Computed values

We ran optB86b-vdW on a 4-layer stack of WS2 in AbA BcB CbC BaB stacking (sites lettered from the bottom, anions in capitals) (remark: not checked against measurements) and found that its valence band maximum relative to the vacuum above is -5.412 eV and its conduction band minimum relative to the vacuum above is -4.266 eV.
We ran HSE06 on r2SCAN geometries on a Zn atom (bonded to 4 O at 1.89 to 2.09 Å) in amorphous oxide with a metal composition of In:Ga:Zn = 4:2:3 (quenched structure 1, no defects) (remark: such values missed their lab check; a learned potential made the glass) and found that its quadrupole coupling C_Q of ⁶⁷Zn is -27.0 MHz.
We ran LDA on layered hexagonal phase of AlN containing zinc at 8.33% and hafnium at 8.33% of the cation sites, constrained to stay flat (zero stress, one Al40Zn4Hf4N48 special quasirandom structure (SQS)) (remark: not checked against measurements) and found that its lattice constant a is 3.319 Å and its lattice constant c is 4.214 Å.
When a C atom (in C2F3O2; bonded to 3 F and C) of the adsorbed product of the step OH* + CF3COOH → O2CCF3* + H2O on α-cristobalite SiO2(101) with 4.9 single silanols per nm² (coverage 0.61 per nm²) is calculated with r2SCAN ΔSCF on r2SCAN+rVV10 geometries (remark: its lab check passed, but had no case like this; the product may have lower forms), the core-level C 1s binding energy (from the vacuum level of the adsorbate-free surface, calibrated to one measured line) is 298.48 eV.
When gaseous SnF (name: tin monofluoride) is calculated with binary-encounter-Bethe (BEB) theory on Hartree-Fock orbitals with an ωB97M-V threshold (remark: not checked against measurements), the total electron-impact ionization cross section at 50 eV is 4.98 Å², the total electron-impact ionization cross section at 70 eV is 5.05 Å², the total electron-impact ionization cross section at 100 eV is 4.80 Å², the total electron-impact ionization cross section at 200 eV is 3.75 Å², the total electron-impact ionization cross section at 500 eV is 2.21 Å² and the total electron-impact ionization cross section at 1000 eV is 1.34 Å².
We ran RPBE + dilute-defect thermodynamics with r2SCAN vibrations on a Li-on-Al antisite defect in Al3Li [Pm-3m, no. 221] (remark: not checked against measurements) and found that its log10 of the equilibrium concentration per lattice site at 400 °C (stoichiometric crystal) is -2.1, its log10 of the equilibrium concentration per lattice site at 400 °C (0.2 at.% excess Al) is -2.1 and its log10 of the equilibrium concentration per lattice site at 400 °C (0.2 at.% excess Li) is -2.0.
When Si on N's site next to interstitial O in beta-Si3N4 [P63/m] (charge 0, spin 1/2, on the N site with 3 Si at a mean 1.74 Å, about C1 symmetry, nucleus: Si with 1 O at 1.65 Å and 3 N at 1.70 to 1.81 Å, 2.64 Å from the atom with the most spin) is calculated with r2SCAN on HSE06 geometries (remark: this charge is never the stable one; the isotropic part lacks core polarization), the isotropic ²⁹Si hyperfine coupling a is 6.09 MHz and the axial ²⁹Si hyperfine coupling b (A∥ = a + 2b) is -2.79 MHz.
We ran r2SCAN+rVV10 on an N atom (bonded to 2 H and N, and to Rh of the surface; one of 2 alike) of intact adsorbed N2H4 on bare Rh(111) surface (at a coverage of 1.01/nm²) and found that its bond length N-H is 1.02 Å, its bond length N-N is 1.47 Å, its bond length N-Rh (to the surface) is 2.12 Å and its height above the adsorbate-free surface's top heavy atom is 2.1 Å.
When a vacancy on N's site in wurtzite GaN [P6_3mc, no. 186] (BTE-RTA, T = 300 K, q = +1, n_def = 1e20 cm⁻³, carrier-phonon scattering not included) is calculated with r2SCAN + T-matrix and Boltzmann transport (remark: this method missed its lab check on dopants that give free carriers; the defect's scattering is probably a little low; a lower structure may have been missed; this charge state may not be the stable one), the phonon frequency (below which 50% of the heat is carried) is 1.8 THz and the phonon mean free path (below which 50% of the heat is carried) is 920 nm.
We ran DD-RSH-CAM on P incorporated on the N sublattice in ordered Sc0.125Al0.875N [Cm, no. 8] (alloy with ordered site occupancy, 2a crystallographic site with 4 adjacent aluminum atoms, 1.94 Å away on average) and found that its emission width at 300 K (electron capture at charge +1) is 0.61 eV.
We ran rev-vdW-DF2 on the loss of one H atom from adsorbed SiH2I to the Co/Si-terminated CoSi(100) surface, leaving SiHI* and H* (remark: not checked against measurements; a bond is so stretched that an adsorbate may be little more than its pieces) and found that its reaction energy (each species adsorbed separately) is 0.25 eV.
When Hf on Al's site in theta-Al2O3 [C2/m] (in its lowest form at each charge) is calculated with HSE06 (remark: the supercell may bias an open shell's anisotropy; not checked against measurements), the change in formation energy at a hydrostatic volume change of -1.5% (charge 0) is 231 meV, the change in formation energy at a hydrostatic volume change of +1.5% (charge 0) is -226 meV, the change in formation energy at -2% biaxial strain in the (001) plane (charge 0) is 572 meV, the change in formation energy at +2% biaxial strain in the (001) plane (charge 0) is -570 meV, the change in formation energy at -1% strain under uniaxial stress along [100] (charge 0) is 72 meV and the change in formation energy at +1% strain under uniaxial stress along [100] (charge 0) is -71 meV.
When wurtzite GaN doped with 50% Sc on the cation sites (uniform switching path through layered-hexagonal, (0001) film, ε_biax = -3%, one quasirandom Ga24Sc24N48 cell) is calculated with HSE06 on r2SCAN+rVV10 geometries (remark: not checked against measurements), the switching barrier is 377.7 meV per formula unit.
When a vacant In site in cubic In2O3 (at the In site with 6 O neighbors (average distance 2.19 Å), spin moment 1 μB in the 0 charge state and 0 μB in the -1 charge state) is calculated with r2SCAN (remark: one charge is never the lowest (negative U); this method missed its lab check), the transition level above valence band (0/-1) is 1.31 eV and the transition level below conduction band (0/-1) is 0.35 eV.
We ran transition-state theory with Eckart tunneling on ωB97M-V//ωB97X-D3(BJ) on the gas-phase abstraction Pt(MeCp)(CH3)3 + H → Pt(MeCp)(CH2)(CH3)2 + H2 (remark: not checked against measurements) and found that its log10 of the reaction probability per collision (100 °C, high-pressure limit) is -6.4, its log10 of the reaction probability per collision (200 °C, high-pressure limit) is -5.7, its log10 of the reaction probability per collision (300 °C, high-pressure limit) is -5.2 and its log10 of the reaction probability per collision (400 °C, high-pressure limit) is -4.8.
We ran r2SCAN with a full core hole on an O atom (neighbours Zn at 2.02 Å (which has 4 O), In at 2.11 Å (5 O), In at 2.12 Å (5 O), In at 2.27 Å (5 O); 2.54 Å from the defect) at an O vacancy (charge +2; the missing O was bonded to 3 In; nearest metals In at 2.1 Å, In at 2.2 Å, In at 2.2 Å, Zn at 3.0 Å and In at 3.2 Å) in amorphous InGaZnO4 (1 eV broadening, energy scale calibrated to ZnO's measured peak) (remark: not checked against measurements; a learned potential made the glass) and found that its peak cross-section of the O K-edge absorption (1st of 3 peaks) is 0.95 Mb, its peak cross-section of the O K-edge absorption (2nd of 3 peaks) is 1.03 Mb and its peak cross-section of the O K-edge absorption (3rd of 3 peaks) is 0.50 Mb.
When a single Rh adatom on Cu(110) is calculated with r2SCAN+rVV10, the distance to the nearest Cu atom (at the easiest hop's saddle) is 2.35 Å, the height above the clean surface's outermost atom (at the easiest hop's saddle) is 1.13 Å, the Bader charge (at the easiest hop's saddle) is -0.31 e and the magnitude of its Hirshfeld spin moment (at the easiest hop's saddle) is 0.00 μB.
When the reaction of [Zr(OH)4(H2O)2] with C2H2O4 in water to give [Zr(C2O4)(OH)2(H2O)3] and H2O (ligand, in any protonation state: oxalate) is calculated with ωB97M-V/SMD//B3LYP-D4 with 12 explicit outer waters plus a DLPNO-CCSD(T) correction found without them (remark: not checked against measurements, and ωB97M-V/SMD's mean absolute error on binding constants is 1.8 log units), the log10 of the equilibrium constant at 25 °C is 16.3.
We ran rev-vdW-DF2 on r2SCAN+rVV10 geometries on the reaction Si-N + HF → Si-F + H-N of one molecule with one Si-N bond in amorphous SiOCN containing 11 atomic percent hydrogen (modeled as Si40O40N18C10H14) (2 typical bonds, averaged) (remark: barely checked against measurements; the glass is a bond-switching model; probably about 0.2 eV too low, to judge by coupled cluster on molecules; the molecule may have easier ways to react; at some sites the attacked bond doesn't fully break) and found that its transition-state energy (relative to the free gas and the empty glass) is 1.05 eV and its activation barrier (from the molecule's lowest state beside the bond) is 1.31 eV.
We ran PBEsol + transition-state theory with r2SCAN vibrations on the Al adatom on Al/Sc-terminated C15 Al2Sc(110) (bulk-terminated, minimum-surface-energy termination) (remark: the same calculation in r2SCAN missed its lab check on pure metals' adatoms; a lower path may exist; this ideal face wouldn't be stable in equilibrium) and found that its log10 of the defect's own diffusion coefficient in cm²/s at 300 °C (across [-110]) is -17.2.
We ran HSE06+rVV10 on r2SCAN+rVV10 geometries on one Bi atom on free-standing monolayer 1T-PtSe2 with two Se vacancies, one in each face and as close as they can be (where it lands, in a periodic sheet of 46 atoms) and found that its highest filled level relative to the vacuum (on the atom's side) is -5.71 eV and its lowest empty level relative to the vacuum (on the atom's side) is -5.10 eV.
We ran r2SCAN+rVV10//rev-vdW-DF2 on HCl* + O* → OH* + Cl* on the mixed aluminum–nickel-terminated (110) surface of NiAl (remark: the same calculation in rev-vdW-DF2 missed its lab check; a lower minimum lies just before the saddle; the top lies below the separated reactants or products) and found that its activation barrier from the separately adsorbed reactants is -0.13 eV.
When Ge incorporated on the Cd sublattice in cubic CdS [F-43m, no. 216] is calculated with DD-RSH-CAM, the transition level above valence band (+2/0) is 1.98 eV and the transition level below conduction band (+2/0) is 0.70 eV.
We ran ωB97X-D3(BJ) on gaseous GaMeBr⁻ (singlet, anion of: bromo(methyl)gallium) and found that its Ga-C distance is 2.072 Å, its Ga-Br distance is 2.577 Å and its Br-Ga-C angle is 93 degrees.